compound, symmetry, functional, result
rhombohedral CmZn3As3, R-3, DFT (r2SCAN), "electrons per atom (filled shells, Cm 6d) 2.1; electrons per atom (filled shells, Cm 5f) 7.2; band centre from the valence band top (filled shells, Cm 5f) -3.61 eV; electrons per atom (filled shells, Zn 3d) 10; band centre from the valence band top (filled shells, Zn 3d) -7.46 eV; electrons per atom (filled shells, As 4s) 1.7"
tetragonal Ru5ZrHf2B2, P4/mbm, DFT (r2SCAN), reflectance (450 nm) 55 %; reflectance (550 nm) 51 %; reflectance (633 nm) 48 %; reflectance (650 nm) 48 %
tetragonal Cu3Rh4Sb, I4/mmm, DFT (r2SCAN), plasma frequency 4.31 eV; rms Fermi velocity 3.03 ×10⁵ m/s; resistivity times mean free path 9.64 ×10⁻¹⁶ Ω m²; lowest plasma frequency 4.20 eV; highest plasma frequency 4.51 eV; resistivity times mean free path along best axis 9.30 ×10⁻¹⁶ Ω m²
rhombohedral Re2MgBa2N6, R-3m, DFT (r2SCAN), nearest neighbours (Re–N) 1.77 Å; nearest neighbours (Mg–N) 2.20 Å; nearest neighbours (Ba–N) 3.05 Å